First-principles data

Formula	Symmetry	Method	Result
WVN	P2/m	HISS	density of states within about 0.2 eV of the Fermi level 0.325 states/eV per atom
CuPt3	No. 47	vdW-DF-C09	density of states within about 0.2 eV of the Fermi level 1.342 states/eV per atom; mean Fermi velocity 2.729 10⁵ m/s
Ag5Pt	No. 47	GGA-PBEsol	density of states within about 0.2 eV of the Fermi level 0.293 states/eV per atom; shear modulus (Hill average) 41.33 GPa; Young's modulus (Hill average) 113.0 GPa; Poisson's ratio (Hill average) 0.367; longitudinal speed of sound in a polycrystal 3.965 km/s; transverse speed of sound in a polycrystal 1.819 km/s
SnCuS2	Pmna	MS-PBEl	density of states within about 0.2 eV of the Fermi level 0.499 states/eV per atom